First-principles data

Compound, Symmetry, System, Method, Remark, Result
trigonal YAgSeS, P3m1, -, DFT-PBEsol, -, lowest ω_opt(Γ) (< 0 if imaginary) 15.58 cm^-1
orthorhombic zirconium titanium tantalum silicide Zr3TiTa4Si4, Amm2, -, DFT-PBEsol, doubtful: it relaxed to a cell whose proportions differ from the given one's by over 8%, electronic density of states near the Fermi level (within about 0.4 eV) 0.534 states/eV per atom; largest normal-mode wavenumber at the simulation cell's Brillouin-zone center 373.2 cm^-1; energy relative to the composition-weighted average of ZrTaSi and TiTaSi in their I4/mmm forms 12.96 meV atom⁻¹
cubic gold tin antimonide AuSnSb, F-43m, -, DFT-PBEsol, -, atomic volume 25 Å³/atom
SiSe2, P6322, -, DFT-HSE06, -, lowest ω_opt(Γ) (< 0 if imaginary) -139.4 cm^-1
tetragonal Pb3GeTe8, P422, -, DFT-r2SCAN, -, mass density 7.307 g/cm^3; nearest-neighbor distance averaged over all atoms 2.976 Å; unit cell dimension a 6.971 Å; c-axis lattice parameter 8.020 Å; average bond length from Pb to its 8 closest atoms 3.395 Å; average bond length from Ge to its 8 closest atoms 3.236 Å
rhombohedral intermetallic Ca2Rh3Zn, R-3m, -, r2SCAN+D3(BJ), -, formation energy -0.5 eV per atom
tetragonal silver selenide Ag4Se3, I41/amd, -, DFT-PBEsol, -, electronic density of states near the Fermi level (within about 0.4 eV) 0.360 states/eV per atom; stiffness matrix element C11 52.33 GPa; stiffness matrix element C12 32.76 GPa; stiffness matrix element C13 54.41 GPa; stiffness matrix element C33 103.1 GPa; stiffness matrix element C44 -4.08 GPa
tetragonal barium gallium oxide BaGa2O4, I41/a, -, DFT-r2SCAN, without LO-TO splitting, highest-frequency Γ mode without LO–TO splitting 669 cm^-1
tetragonal lithium gallium germanide LiGa2Ge, P4/mmm, -, DFT-HSE06, doubtful, avg. Fermi velocity vF 12.27 10⁵ m/s
triclinic intermetallic Ta2CoRh3, P-1, -, DFT-r2SCAN, -, atomic volume 14 Å³/atom
BaSr3S4, P4/mmm, -, M11-L, -, effective mass of electrons 0.51 m₀
monoclinic LuAlSi2O7, C2, -, BLYP, -, formation energy -3.2 eV per atom
cubic intermetallic TaZnRhAl, F-43m, -, DFT-PBEsol, -, "electronic density of states near the Fermi level (within about 0.2 eV) 0.575 states/eV per atom; avg. Fermi velocity vF 3.882 10⁵ m/s; Hill shear modulus 38.93 GPa; E_VRH 109.2 GPa; Drude ħω_p (rms average over x, y and z) 4.312 eV; bulk resistivity × MFP, directional mean 11.08 10⁻¹⁶ Ω m²"
MgHgSe2, I-42d, -1% uniaxial strain along [001], DFT-PBEsol, -, computed Eg 0.7 eV
tetragonal hafnium rhodium copper silicide HfRhCuSi2, I-4m2, -, DFT-PBEsol, -, bulk modulus 186 GPa
orthorhombic BaSrI2Br2, Pmn21, -, mTASK, -, hole effective mass (harmonic mean over directions) 1.093 m₀